First-principles data

| Formula | Symmetry | Theory | Remark | Result |
|---|---|---|---|---|
| Sr3Co2O5Br2 | No. 44 | r2SCAN+U+rVV10 | - | net magnetization 0.00 T; ferromagnetic stabilization energy relative to the lowest competing magnetic order -221 meV per magnetic atom |
| Mg3Zn3N4 | P3m1 | HSE | - | cell volume per atom 12.0 Å³/atom |
| V2OF5 | C2 | r2SCAN+U | the magnetic order is undecided | highest magnetic moment on any atom 1.16 μB; net magnetization 0.35 T; ferromagnetic stabilization energy relative to the lowest competing magnetic order 0.0 meV per magnetic atom |
| TlAg2BS3 | No. 59 | r²SCAN | - | cell volume per atom 21.9 Å³/atom |
| FeNiPt | No. 44 | r²SCAN | - | heat of formation -0.23 eV/atom |
| FeCr2Te4 | C2/m | r²SCAN | - | highest magnetic moment on any atom 3.28 μB; net magnetization 0.67 T; magnitude of the spin polarization at the Fermi level 36 %; ferromagnetic stabilization energy relative to the lowest competing magnetic order 16 meV per magnetic atom |
| CsAgNiF6 | Imma | r2SCAN+U | - | cell volume per atom 16.4 Å³/atom |
| Cs4Pu3O12 | No. 71 | r²SCAN | - | magnetic moment per atom 0.00 Bohr magnetons per atom |